| Compound | Symmetry | System | Theory | Result |
|---|---|---|---|---|
| VSnPtSe6 | Cm | 2D form, 2L | LDA | magnetic moment per atom 0.1 Bohr magnetons per atom |
| TiTaMo2 | P4/mmm | neutral Mo-on-Ta antisite, 32-atom cell, from the pure elements | PBEsol | E_f 0.0 eV |
| C15 PuIr2 | - | Hf substitutional on Pu, site fraction 1/8 | PBEsol | a 7.459 Å; mean distance between the dopant and its 16 nearest neighbours 3.109 Å; relative change in volume per atom -0.755 % |
| Sc3CuO6 | P-1 | - | MACE-MPA-0+D3(BJ) (machine-learned potential) | G_H 72.93 GPa; Young's modulus (Voigt–Reuss–Hill average) 191.8 GPa; maximum phonon frequency at Γ (simulation cell) 637.6 1/cm; Poisson's ratio from the Hill-averaged bulk and shear moduli 0.315; polycrystalline longitudinal elastic wave velocity v_l 7.785 km/s; polycrystalline transverse sound velocity 4.045 km/s |